DFT results

ωB97M-V/SMD//B3LYP-D4 run on second transition state in the aqueous cleavage of the Si-N bond of Si(NHSiH3)(NH2)2-NHSiH3 (a cluster model of silicon nitride) by acid hydrolysis with H3O⁺, 3 further explicit waters, etchant at 1 mol/L, associative path; at this point: 3 H transfers finished: Wiberg bond order (WBO) of the silicon–nitrogen bond to the leaving group = 0.76, IAO atomic charge at the Si centre = 1.72 e, charge of the departing N atom in the intrinsic atomic orbital basis = -1.18 e
ωB97M-V/SMD//B3LYP-D4 run on sixth intermediate in the aqueous cleavage of the Si-N bond of Si(NH2)2F-NH2 (a cluster model of silicon nitride) by acid hydrolysis with H3O⁺, 3 further explicit waters, etchant at 1 mol/L, associative path; at this point: adduct finished: Wiberg bond order (WBO) of the silicon–nitrogen bond to the leaving group = 0.46, IAO atomic charge at the Si centre = 1.83 e, charge of the departing N atom in the intrinsic atomic orbital basis = -0.76 e
ωB97M-V/SMD//B3LYP-D4 run on second intermediate in the aqueous cleavage of the Si-N bond of Si(NH2)3-NHSiH3 (a cluster model of silicon nitride) by HF with H3PO4, 3 further explicit waters, etchant at 1 mol/L, its parts already together, associative path; at this point: adduct finished: Wiberg bond order (WBO) of the silicon–nitrogen bond to the leaving group = 0.88, IAO atomic charge at the Si centre = 1.82 e, charge of the departing N atom in the intrinsic atomic orbital basis = -1.16 e, Wiberg bond index of the newly formed Si–F bond = 0.50
ωB97M-V/SMD//B3LYP-D4 run on intermediate in the aqueous cleavage of the Si-N bond of Si(NHSiH3)3-NH2 (a cluster model of silicon nitride) by H2F3⁻, 3 further explicit waters, etchant at 1 mol/L, associative path; at this point: adduct finished: Wiberg bond order (WBO) of the silicon–nitrogen bond to the leaving group = 0.45, IAO atomic charge at the Si centre = 1.74 e, charge of the departing N atom in the intrinsic atomic orbital basis = -0.77 e, Wiberg bond index of the newly formed Si–F bond = 0.43
ωB97M-V/SMD//B3LYP-D4 run on the second intermediate in the aqueous cleavage of the Si-N bond of Si(OH)3-N(SiH3)2 (a cluster model of silicon nitride) by F⁻ with NH4⁺, 3 further explicit waters, etchant at 1 mol/L, its parts already together, associative path; at this point: adduct finished: Wiberg bond order (WBO) of the silicon–nitrogen bond to the leaving group = 0.39, IAO atomic charge at the Si centre = 1.89 e, charge of the departing N atom in the intrinsic atomic orbital basis = -1.11 e, Wiberg bond index of the newly formed Si–F bond = 0.52
ωB97M-V/SMD//B3LYP-D4 run on second transition state in the aqueous cleavage of the Si-N bond of SiH2(NH2)-NHSiH3 (a cluster model of hydrogen-rich nitride or polysilazane) by F⁻, 3 further explicit waters, etchant at 1 mol/L, associative path; at this point: H transfer finished: Wiberg bond order (WBO) of the silicon–nitrogen bond to the leaving group = 0.73, IAO atomic charge at the Si centre = 1.30 e, charge of the departing N atom in the intrinsic atomic orbital basis = -1.17 e
ωB97M-V/SMD//B3LYP-D4 run on the first intermediate in the aqueous cleavage of the Si-N bond of Si(NHSiH3)3-NH2 (a cluster model of silicon nitride) by HF with H3PO4, 3 further explicit waters, etchant at 1 mol/L, its parts already together, associative path; at this point: adduct finished: Wiberg bond order (WBO) of the silicon–nitrogen bond to the leaving group = 0.38, IAO atomic charge at the Si centre = 1.71 e, charge of the departing N atom in the intrinsic atomic orbital basis = -0.77 e, Wiberg bond index of the newly formed Si–O bond = 0.47
ωB97M-V/SMD//B3LYP-D4 run on first transition state in the aqueous cleavage of the Si-N bond of Si(OSiH3)(NH2)2-NHSiH3 (a cluster model of silicon oxynitride) by HF with H3O⁺, 3 further explicit waters, etchant at 1 mol/L, its parts already together, associative path; at this point: Si-F forms and H transfer finished: Wiberg bond order (WBO) of the silicon–nitrogen bond to the leaving group = 0.83, IAO atomic charge at the Si centre = 1.82 e, charge of the departing N atom in the intrinsic atomic orbital basis = -1.19 e, Si-F WBO (bond being formed) = 0.14
ωB97M-V/SMD//B3LYP-D4 run on intermediate in the aqueous cleavage of the Si-N bond of SiF3-NHSiH3 (a cluster model of silicon nitride) by F⁻, no further explicit waters, etchant at 1 mol/L, associative path; at this point: adduct finished: Wiberg bond order (WBO) of the silicon–nitrogen bond to the leaving group = 0.77, IAO atomic charge at the Si centre = 2.00 e, charge of the departing N atom in the intrinsic atomic orbital basis = -1.20 e
ωB97M-V/SMD//B3LYP-D4 run on fifth intermediate in the aqueous cleavage of the Si-N bond of Si(NH2)2F-NHSiH3 (a cluster model of silicon nitride) by F⁻, 6 further explicit waters, etchant at 1 mol/L, associative path; at this point: adduct finished: Wiberg bond order (WBO) of the silicon–nitrogen bond to the leaving group = 0.60, IAO atomic charge at the Si centre = 1.83 e, charge of the departing N atom in the intrinsic atomic orbital basis = -1.16 e, Wiberg bond index of the newly formed Si–O bond = 0.62
ωB97M-V/SMD//B3LYP-D4 run on the second intermediate in the aqueous cleavage of the Si-N bond of Si(NHSiH3)2F-NHSiH3 (a cluster model of silicon nitride) by water (helped by F⁻), 3 further explicit waters, etchant at 1 mol/L, associative path; at this point: adduct finished: Wiberg bond order (WBO) of the silicon–nitrogen bond to the leaving group = 0.36, IAO atomic charge at the Si centre = 1.79 e, charge of the departing N atom in the intrinsic atomic orbital basis = -0.95 e, Wiberg bond index of the newly formed Si–O bond = 0.71
ωB97M-V/SMD//B3LYP-D4 run on fourth transition state in the aqueous cleavage of the Si-N bond of Si(NH2)F2-N(SiH3)2 (a cluster model of silicon nitride) by water, 3 further explicit waters, in pure water, associative path; at this point: 3 H transfers finished: Wiberg bond order (WBO) of the silicon–nitrogen bond to the leaving group = 0.53, IAO atomic charge at the Si centre = 1.85 e, charge of the departing N atom in the intrinsic atomic orbital basis = -1.27 e
ωB97M-V/SMD//B3LYP-D4 run on second intermediate in the H2SO4-assisted hydrolysis of the Si–N bond of Si(NHSiH3)2F-NHSiH3 (silicon nitride cluster model) in aqueous solution, 3 further explicit waters, etchant at 1 mol/L, its parts already together, associative path; at this point: adduct finished: Wiberg bond order (WBO) of the silicon–nitrogen bond to the leaving group = 0.57, IAO atomic charge at the Si centre = 1.80 e, charge of the departing N atom in the intrinsic atomic orbital basis = -0.94 e, Wiberg bond index of the newly formed Si–O bond = 0.51
ωB97M-V/SMD//B3LYP-D4 run on third intermediate in the aqueous cleavage of the Si-N bond of Si(NHSiH3)(OH)2-NHSiH3 (a cluster model of silicon nitride) by water (helped by H3PO4), 3 further explicit waters, etchant at 1 mol/L, associative path; at this point: adduct finished: Wiberg bond order (WBO) of the silicon–nitrogen bond to the leaving group = 0.42, IAO atomic charge at the Si centre = 1.82 e, charge of the departing N atom in the intrinsic atomic orbital basis = -0.93 e
ωB97M-V/SMD//B3LYP-D4 run on third intermediate in the aqueous cleavage of the Si-N bond of Si(NH2)3-NH2 (a cluster model of silicon nitride) by water (helped by HF), 3 further explicit waters, etchant at 1 mol/L, associative path; at this point: adduct finished: Wiberg bond order (WBO) of the silicon–nitrogen bond to the leaving group = 0.38, IAO atomic charge at the Si centre = 1.72 e, charge of the departing N atom in the intrinsic atomic orbital basis = -0.77 e, Wiberg bond index of the newly formed Si–O bond = 0.54
ωB97M-V/SMD//B3LYP-D4 run on first transition state for Si–N bond cleavage in Si(OH)3-NHSi(CH3)3 (SiCN cluster model) by HF in water, 3 further explicit waters, etchant at 1 mol/L, associative path; at this point: Si-F forms finished: Wiberg bond order (WBO) of the silicon–nitrogen bond to the leaving group = 0.52, IAO atomic charge at the Si centre = 1.88 e, charge of the departing N atom in the intrinsic atomic orbital basis = -0.93 e, Si-F WBO (bond being formed) = 0.19
ωB97M-V/SMD//B3LYP-D4 run on first activated complex in the rupture of the Si–N bond of Si(NH2)2(OH)–NHSiH3 (a cluster mimicking silicon nitride) by OH⁻ in aqueous medium, 1 further explicit water, etchant at 1 mol/L, associative path; at this point: Si-O forms finished: Wiberg bond order (WBO) of the silicon–nitrogen bond to the leaving group = 0.72, IAO atomic charge at the Si centre = 1.75 e, charge of the departing N atom in the intrinsic atomic orbital basis = -1.20 e, Si-O WBO (bond being formed) = 0.20
ωB97M-V/SMD//B3LYP-D4 run on silicon nitride cluster model Si(NH2)2F-NHSiH3 in the second intermediate state of its Si–N bond-breaking reaction with aqueous HF2⁻, 6 further explicit waters, etchant at 1 mol/L, associative path; at this point: adduct finished: Wiberg bond order (WBO) of the silicon–nitrogen bond to the leaving group = 0.69, IAO atomic charge at the Si centre = 1.82 e, charge of the departing N atom in the intrinsic atomic orbital basis = -1.15 e
ωB97M-V/SMD//B3LYP-D4 run on second transition state in the aqueous cleavage of the Si-N bond of Si(NH2)3-NHSi(NH2)3 (a cluster model of silicon nitride) by HF with H3O⁺, 3 further explicit waters, etchant at 1 mol/L, its parts already together, associative path; at this point: H transfer finished: Wiberg bond order (WBO) of the silicon–nitrogen bond to the leaving group = 0.76, IAO atomic charge at the Si centre = 1.78 e, charge of the departing N atom in the intrinsic atomic orbital basis = -1.19 e
ωB97M-V/SMD//B3LYP-D4 run on first intermediate in the aqueous cleavage of the Si-N bond of Si(NH2)3-N(SiH3)2 (a cluster model of silicon nitride) by HF with H3PO4, 3 further explicit waters, etchant at 1 mol/L, its parts already together, associative path; at this point: adduct finished: Wiberg bond order (WBO) of the silicon–nitrogen bond to the leaving group = 0.73, IAO atomic charge at the Si centre = 1.76 e, charge of the departing N atom in the intrinsic atomic orbital basis = -1.32 e, Wiberg bond index of the newly formed Si–F bond = 0.46
ωB97M-V/SMD//B3LYP-D4 run on third transition state for Si–N bond cleavage by aqueous HF in the silicon nitride cluster model Si(NH2)F2-NHSiH3, 3 further explicit waters, etchant at 1 mol/L, associative path; at this point: 3 H transfers finished: Wiberg bond order (WBO) of the silicon–nitrogen bond to the leaving group = 0.59, IAO atomic charge at the Si centre = 1.89 e, charge of the departing N atom in the intrinsic atomic orbital basis = -1.12 e
ωB97M-V/SMD//B3LYP-D4 run on first intermediate along the Si–N bond-breaking pathway for Si(NH2)2F-NHSiH3 (SiN_x cluster model) + H3PO4 in water, 4 further explicit waters, etchant at 1 mol/L, associative path; at this point: adduct finished: Wiberg bond order (WBO) of the silicon–nitrogen bond to the leaving group = 0.79, IAO atomic charge at the Si centre = 1.80 e, charge of the departing N atom in the intrinsic atomic orbital basis = -1.18 e, Wiberg bond index of the newly formed Si–O bond = 0.59
ωB97M-V/SMD//B3LYP-D4 run on second transition structure in the reaction where the H2F3⁻ anion cleaves the Si–N bond of Si(NH2)3–NH2 (a molecular model of silicon nitride) in water, 3 further explicit waters, etchant at 1 mol/L, associative path; at this point: Si-N breaks and H transfer finished: Wiberg bond order (WBO) of the silicon–nitrogen bond to the leaving group = 0.07, IAO atomic charge at the Si centre = 1.85 e, charge of the departing N atom in the intrinsic atomic orbital basis = -0.86 e
ωB97M-V/SMD//B3LYP-D4 run on first intermediate in the aqueous cleavage of the Si-N bond of Si(NHSiH3)2F-NHSiH3 (a cluster model of silicon nitride) by water, 3 further explicit waters, in pure water, associative path; at this point: adduct finished: Wiberg bond order (WBO) of the silicon–nitrogen bond to the leaving group = 0.75, IAO atomic charge at the Si centre = 1.77 e, charge of the departing N atom in the intrinsic atomic orbital basis = -1.18 e, Wiberg bond index of the newly formed Si–O bond = 0.39
ωB97M-V/SMD//B3LYP-D4 run on third transition state in the aqueous cleavage of the Si-N bond of Si(OSiH3)(NH2)2-NHSiH3 (a cluster model of silicon oxynitride) by water, 3 further explicit waters, in pure water, associative path; at this point: H transfer finished: Wiberg bond order (WBO) of the silicon–nitrogen bond to the leaving group = 0.41, IAO atomic charge at the Si centre = 1.77 e, charge of the departing N atom in the intrinsic atomic orbital basis = -0.95 e
ωB97M-V/SMD//B3LYP-D4 run on second transition state in the aqueous cleavage of the Si-N bond of Si(OH)3-NHSiH3 (a cluster model of silicon nitride) by H2O2 (keeping its O-O bond), 3 further explicit waters, etchant at 1 mol/L, associative path; at this point: H transfer finished: Wiberg bond order (WBO) of the silicon–nitrogen bond to the leaving group = 0.60, IAO atomic charge at the Si centre = 1.82 e, charge of the departing N atom in the intrinsic atomic orbital basis = -1.09 e
ωB97M-V/SMD//B3LYP-D4 run on fifth transition state in the aqueous cleavage of the Si-N bond of Si(NH2)F2-N(SiH3)2 (a cluster model of silicon nitride) by H3PO4, 3 further explicit waters, etchant at 1 mol/L, associative path; at this point: H transfer finished: Wiberg bond order (WBO) of the silicon–nitrogen bond to the leaving group = 0.45, IAO atomic charge at the Si centre = 1.87 e, charge of the departing N atom in the intrinsic atomic orbital basis = -1.07 e
ωB97M-V/SMD//B3LYP-D4 run on first transition state of Si-N bond breaking in the wet etching of SiCN by aqueous OH⁻ (cluster model Si(NH2)3-N(CH3)2), 3 further explicit waters, etchant at 1 mol/L, associative path; at this point: Si-O forms and H transfer finished: Wiberg bond order (WBO) of the silicon–nitrogen bond to the leaving group = 0.63, IAO atomic charge at the Si centre = 1.68 e, charge of the departing N atom in the intrinsic atomic orbital basis = -0.66 e, Si-O WBO (bond being formed) = 0.23
ωB97M-V/SMD//B3LYP-D4 run on the fourth intermediate in the aqueous cleavage of the Si-N bond of Si(NH2)2(OH)-NHSiH3 (a cluster model of silicon nitride) by H2SO4, 3 further explicit waters, etchant at 1 mol/L, its parts already together, associative path; at this point: adduct finished: Wiberg bond order (WBO) of the silicon–nitrogen bond to the leaving group = 0.56, IAO atomic charge at the Si centre = 1.81 e, charge of the departing N atom in the intrinsic atomic orbital basis = -0.99 e
ωB97M-V/SMD//B3LYP-D4 run on first intermediate in the aqueous cleavage of the Si-N bond of Si(NH2)2(OH)-NHSiH3 (a cluster model of silicon nitride) by F⁻ with NH4⁺, 3 further explicit waters, etchant at 1 mol/L, its parts already together, associative path; at this point: adduct finished: Wiberg bond order (WBO) of the silicon–nitrogen bond to the leaving group = 0.74, IAO atomic charge at the Si centre = 1.78 e, charge of the departing N atom in the intrinsic atomic orbital basis = -1.18 e, Wiberg bond index of the newly formed Si–F bond = 0.39
ωB97M-V/SMD//B3LYP-D4 run on intermediate in the aqueous cleavage of the Si-N bond of Si(OH)2F-NHSiH3 (a cluster model of silicon nitride) by HF with H3O⁺, 3 further explicit waters, etchant at 1 mol/L, its parts already together, associative path; at this point: adduct finished: Wiberg bond order (WBO) of the silicon–nitrogen bond to the leaving group = 0.43, IAO atomic charge at the Si centre = 1.97 e, charge of the departing N atom in the intrinsic atomic orbital basis = -0.93 e
ωB97M-V/SMD//B3LYP-D4 run on first TS of Si-N bond scission by HF in aqueous solution (Si(NH2)F2-N(SiH3)2 cluster model of silicon nitride), 3 further explicit waters, etchant at 1 mol/L, associative path; at this point: Si-F forms and 4 H transfers finished: Wiberg bond order (WBO) of the silicon–nitrogen bond to the leaving group = 0.77, IAO atomic charge at the Si centre = 1.93 e, charge of the departing N atom in the intrinsic atomic orbital basis = -1.34 e, Si-F WBO (bond being formed) = 0.14